Computed values

monoclinic ZrO2 [P21/c], Y–Cl complex (Y_Zr–Cl_O), most stable configuration of each charge state
functional: DD-r²SCAN
remark: not checked against measurements
lowest principal value of the elastic dipole (positive if it expands the crystal) (charge 0): 2.8 eV
middle principal value of the elastic dipole (positive if it expands the crystal) (charge 0): 12.9 eV
highest principal value of the elastic dipole (positive if it expands the crystal) (charge 0): 29.9 eV

alpha-Al2O3 [R-3c], interstitial Au, in its lowest form at each charge
functional: DD-r²SCAN
remark: not checked against measurements
lowest principal value of the elastic dipole (positive if it expands the crystal) (charge +1, Fermi level at the valence band top): 31.0 eV
middle principal value of the elastic dipole (positive if it expands the crystal) (charge +1, Fermi level at the valence band top): 35.4 eV
highest principal value of the elastic dipole (positive if it expands the crystal) (charge +1, Fermi level at the valence band top): 53.8 eV

Si, Te–Pt complex (Te_Si–Pt_Si), most stable configuration of each charge state
functional: HSE
lowest principal value of the elastic dipole (positive if it expands the crystal) (charge +2, Fermi level at the valence band top): 1.2 eV
middle principal value of the elastic dipole (positive if it expands the crystal) (charge +2, Fermi level at the valence band top): 1.2 eV
highest principal value of the elastic dipole (positive if it expands the crystal) (charge +2, Fermi level at the valence band top): 18.0 eV

wurtzite GaN [P63mc], Fe on Ga's site next to Sn on Ga's site, in its lowest form at each charge
functional: HSE
remark: not checked against measurements
lowest principal value of the elastic dipole (positive if it expands the crystal) (charge 0): 9.4 eV
middle principal value of the elastic dipole (positive if it expands the crystal) (charge 0): 11.6 eV
highest principal value of the elastic dipole (positive if it expands the crystal) (charge 0): 12.5 eV

monoclinic HfO2 [P21/c], Mg on Hf's site next to Sn on Hf's site, in its lowest form at each charge
functional: HSE
remark: not checked against measurements
lowest principal value of the elastic dipole (positive if it expands the crystal) (charge 0): -6.4 eV
middle principal value of the elastic dipole (positive if it expands the crystal) (charge 0): -2.4 eV
highest principal value of the elastic dipole (positive if it expands the crystal) (charge 0): 4.6 eV

4H-SiC [P63mc], Cl–C complex (Cl_C–C_Si), most stable configuration of each charge state
functional: HSE
remark: not checked against measurements
lowest principal value of the elastic dipole (positive if it expands the crystal) (charge +3, Fermi level at the valence band top): -11.0 eV
middle principal value of the elastic dipole (positive if it expands the crystal) (charge +3, Fermi level at the valence band top): 2.9 eV
highest principal value of the elastic dipole (positive if it expands the crystal) (charge +3, Fermi level at the valence band top): 15.5 eV

quartz (SiO2) [P3221], Li–Al complex (Li_i–Al_Si), most stable configuration of each charge state
functional: HSE
remark: not checked against measurements
lowest principal value of the elastic dipole (positive if it expands the crystal) (charge 0): 1.2 eV
middle principal value of the elastic dipole (positive if it expands the crystal) (charge 0): 2.1 eV
highest principal value of the elastic dipole (positive if it expands the crystal) (charge 0): 5.2 eV